When a molecule of O<sub>2</sub> occupying an interstice of the amorphous In<sub>2</sub>O<sub>3</sub> network is calculated with HISS (remark: a learned potential made the glass; not checked against measurements, and a related check on crystals missed), the site-to-site spread (1σ) in the 0/-2 transition level for sites next to voids is 0.31 eV, the site-to-site spread (1σ) in the 0/-1 transition level for sites next to voids is 0.48 eV and the site-to-site spread (1σ) in the -1/-2 transition level for sites next to voids is 0.34 eV.

We ran HSE06 on the molecular O<sub>2</sub> interstitial defect in a-InGaZnO<sub>4</sub> cooled at a rate of 3 K ps⁻¹ (remark: a learned potential made the glass; not checked against measurements, and a related check on crystals missed) and found that its site-to-site spread (1σ) in the 0/-2 transition level for sites next to voids is 0.20 eV, its site-to-site spread (1σ) in the 0/-1 transition level for sites next to voids is 0.24 eV and its site-to-site spread (1σ) in the -1/-2 transition level for sites next to voids is 0.23 eV.